Computed values

[G0W0@ωB97X-D3(BJ)//ωB97X-D3(BJ)] gaseous CF3SF5, name: trifluoromethylsulfur pentafluoride: binding energy of occupied level 1 counted down from the HOMO, degenerate levels counted once = 14.1 eV, binding energy of occupied level 2 counted down from the HOMO, degenerate levels counted once = 15.8 eV, binding energy of occupied level 3 counted down from the HOMO, degenerate levels counted once = 16.5 eV, binding energy of occupied level 4 counted down from the HOMO, degenerate levels counted once = 16.9 eV, binding energy of occupied level 5 counted down from the HOMO, degenerate levels counted once = 18.0 eV, binding energy of occupied level 6 counted down from the HOMO, degenerate levels counted once = 18.9 eV
[r2SCAN on HSE06 geometries] baddeleyite-type hafnium(IV) oxide, zirconium replacing hafnium next to interstitial oxygen, charge +1, spin 1/2, about C1 symmetry, nucleus: Hf with 8 O at 2.04 to 2.78 Å, 2.78 Å from the atom with the most spin (remark: this charge is never the stable one): N↑ − N↓ in the atom's Voronoi cell = -0.002 electrons
[RPBE ΔSCF on r2SCAN+rVV10 geometries] adsorbate-free CoSi₂(111) cut to expose an intact Si-Co-Si sandwich layer, C atom (bonded to H, 2 C and Ni; one of 6 alike) of intact adsorbed NiCp2, adsorbed at a surface density of 0.91 × 10¹⁴ per cm² (remark: its lab check passed, but had no case like this; partly dissociated, with a bond stretched by over 18%): E_B(C 1s) (E_F = 0, calibrated to one experimental line) = 284.28 eV
[rev-vdW-DF2] H₂ on NH/Mo(110) at a precoverage of 12.5 NH/nm², slab cell with a surface area of 1.12 nm²: q_ads (Bader) = -0.03 e, work function shift upon adsorption = 0.04 eV, highest harmonic vibrational frequency of the adsorbate = 4157 cm⁻¹